DFT results

- samarium indium oxide SmInO$_3$ [Pnma], hydrogen interstitial (H$_{i}$): derived from HSE06, and from the study of a defect (r2SCAN, against HSE06's band edges) (remark: 4f levels left out) formation energy of H⁺ with the Fermi level at the H donor level 2.25 eV
- tetragonal Ba2 Er1 Nb1 O6 [I4/m], H interstitial: derived from HSE06, and from the study of a defect (r2SCAN, against HSE06's band edges) (remark: 4f levels left out) formation energy of H⁺ with the Fermi level at the H donor level 2.33 eV
- Zn$_2$TiO$_4$ (zinc orthotitanate) [Pnma], hydrogen interstitial (H$_{i}$): derived from HSE06, and from the study of a defect (r2SCAN, against HSE06's band edges, with one trapped carrier's self-interaction removed), and from the study of a defect (r2SCAN, against HSE06's band edges) formation energy of H⁺ with the Fermi level at the H donor level 1.51 eV
- Hf$_2$WO$_6$F$_2$ [Cmm2], hydrogen interstitial (H$_{i}$): derived from HSE06, and from the study of a defect (r2SCAN, against HSE06's band edges, with one trapped carrier's self-interaction removed), and from the study of a defect (r2SCAN, against HSE06's band edges) formation energy of H⁺ with the Fermi level at the H donor level 0.35 eV
- calcium titanium oxide CaTi$_3$O$_7$ [P2$_1$/m], hydrogen interstitial (H$_{i}$): derived from HSE06, and from the study of a defect (r2SCAN, against HSE06's band edges) formation energy of H⁺ with the Fermi level at the H donor level 1.75 eV
- tetragonal barium tungstate, hydrogen interstitial (H$_{i}$): derived from HSE06, and from the study of a defect (r2SCAN, against HSE06's band edges) formation energy of H⁺ with the Fermi level at the H donor level 2.20 eV
- barium thulium oxide BaTm$_2$O$_4$ [P-6], hydrogen interstitial (H$_{i}$): derived from HSE06, and from the study of a defect (r2SCAN, against HSE06's band edges) (remark: 4f levels left out) formation energy of H⁺ with the Fermi level at the H donor level 1.61 eV
- MgZnO2 [P4/mmm], interstitial H: derived from HSE06, and from a hydrogen-like model (on r2SCAN's band mass), and from the study of a defect (r2SCAN, against HSE06's band edges) formation energy of H⁺ with the Fermi level at the H donor level 3.34 eV
- LiInO$_2$ (lithium indium oxide) [R-3m], hydrogen interstitial (H$_{i}$): derived from HSE06, and from a hydrogen-like model (on r2SCAN's band mass), and from the study of a defect (r2SCAN, against HSE06's band edges) formation energy of H⁺ with the Fermi level at the H donor level 1.78 eV
- CaNb2O6 [P21/c], interstitial H: derived from HSE06, and from the study of a defect (r2SCAN, against HSE06's band edges, with one trapped carrier's self-interaction removed), and from the study of a defect (r2SCAN, against HSE06's band edges) formation energy of H⁺ with the Fermi level at the H donor level 1.57 eV
- zirconium tantalum oxide ZrTa$_2$O$_7$ [Cm], hydrogen interstitial (H$_{i}$): derived from HSE06, and from the study of a defect (r2SCAN, against HSE06's band edges) formation energy of H⁺ with the Fermi level at the H donor level 1.69 eV